First-principles data

Q: What does HSE06 give for Zr on Al's site next to a vacancy of N in wurtzite AlN [P63mc] (charge 0, spin 1, about Cs symmetry, nucleus: Al with 3 N at 1.90 to 1.92 Å, 2.93 Å from the atom with the most spin, mean of 2 alike) (remark: the isotropic part lacks core polarization)?
A: The ²⁷Al principal hyperfine constant Aii (smallest in magnitude) is 73.3 MHz, the aluminum-27 A-tensor principal value ranked second by magnitude is 74.9 MHz and the largest-magnitude principal value of the ²⁷Al hyperfine tensor is 97.1 MHz.

Task: estimate the HSE06 result for a vacancy on the aluminum sublattice next to a hafnium-on-aluminum substitution in sapphire (Al2O3) (charge -3, spin 1/2, about C1 symmetry, nucleus: Al with 6 O at 1.85 to 2.01 Å, 3.62 Å from the atom with the most spin) (remark: the isotropic part lacks core polarization).
Answer: ²⁷Al principal hyperfine constant Aii (smallest in magnitude) 28.7 MHz, aluminum-27 A-tensor principal value ranked second by magnitude 28.9 MHz and largest-magnitude principal value of the ²⁷Al hyperfine tensor 33.3 MHz